Simulation summary

Mn2NbSe6 [C2/m] / r2SCAN+rVV10 / resistivity times mean free path along worst axis: 108 ×10⁻¹⁶ Ω m² / spin polarisation of current: 37 %
Hf2Nb2Ru [I4/mmm] / r²SCAN / resistivity times mean free path along worst axis: 26.6 ×10⁻¹⁶ Ω m²
Sr3Cu4As4 [P-3m1, no. 164] / r²SCAN / resistivity times mean free path along worst axis: 661 ×10⁻¹⁶ Ω m²
Hf2Be2Tl [Cmmm, no. 65] / r²SCAN / resistivity times mean free path along worst axis: 28.7 ×10⁻¹⁶ Ω m²
W2NiB2 [Immm, no. 71] / r²SCAN / resistivity times mean free path along worst axis: 18.5 ×10⁻¹⁶ Ω m²
Sr3Cu3Zn [Cmcm, no. 63] / r²SCAN / resistivity times mean free path along worst axis: 58.2 ×10⁻¹⁶ Ω m²
La4BiAs2P [P2/m, no. 10] / r2SCAN+rVV10 / resistivity times mean free path along worst axis: 535 ×10⁻¹⁶ Ω m²
La2PdZn5 [Cmcm, no. 63] / r²SCAN / resistivity times mean free path along worst axis: 31.4 ×10⁻¹⁶ Ω m²
HfTi2Zn3 [P-3m1, no. 164] / r²SCAN / resistivity times mean free path along worst axis: 40.8 ×10⁻¹⁶ Ω m²
Ca3Ni3Zn [Cmcm, no. 63] / r²SCAN / resistivity times mean free path along worst axis: 21.8 ×10⁻¹⁶ Ω m²
L10 TiGa [P4/mmm] / r²SCAN / resistivity times mean free path along worst axis: 12.7 ×10⁻¹⁶ Ω m²
Ti6VRh5 [Immm, no. 71] / r²SCAN / resistivity times mean free path along worst axis: 24.4 ×10⁻¹⁶ Ω m²
NbPdAu2 [P4/mmm, no. 123] / r²SCAN / resistivity times mean free path along worst axis: 13.3 ×10⁻¹⁶ Ω m²
La2Rh3PtP4 [P-4m2, no. 115] / r²SCAN / resistivity times mean free path along worst axis: 62.4 ×10⁻¹⁶ Ω m²
ScIrSn [P63/mmc] / r²SCAN / resistivity times mean free path along worst axis: 17.2 ×10⁻¹⁶ Ω m²
Cu4Au3Ga2 [C2/m, no. 12] / r²SCAN / resistivity times mean free path along worst axis: 12.7 ×10⁻¹⁶ Ω m²
TaRh6Pt2 [C2/m, no. 12] / r²SCAN / resistivity times mean free path along worst axis: 10.5 ×10⁻¹⁶ Ω m²
Ca3MgGa2 [P4/mmm] / r²SCAN / resistivity times mean free path along worst axis: 16.5 ×10⁻¹⁶ Ω m²
Sc2PTe [R3m, no. 160] / r²SCAN / resistivity times mean free path along worst axis: 73.3 ×10⁻¹⁶ Ω m²
HfTi3Nb [P-1, no. 2] / r²SCAN / resistivity times mean free path along worst axis: 23.0 ×10⁻¹⁶ Ω m²
Pd15CuBi4 [P4/mmm, no. 123] / r²SCAN / resistivity times mean free path along worst axis: 61.2 ×10⁻¹⁶ Ω m²
HfTiNi2 [P2_1/m, no. 11] / r²SCAN / resistivity times mean free path along worst axis: 17.5 ×10⁻¹⁶ Ω m²
ZrMnAu6 [C2/m, no. 12] / r²SCAN / resistivity times mean free path along worst axis: 21.1 ×10⁻¹⁶ Ω m² / spin polarisation of current: 8 %
Ti5NbC3 [C2/m, no. 12] / r²SCAN / resistivity times mean free path along worst axis: 19.1 ×10⁻¹⁶ Ω m²